[RPBE] atomic H adsorbed on Ir(111), with a quarter layer of O in fcc hollows (2×2), coverage 0.98 per nm²: shortest bond from adsorbate H to surface Ir = 1.60 Å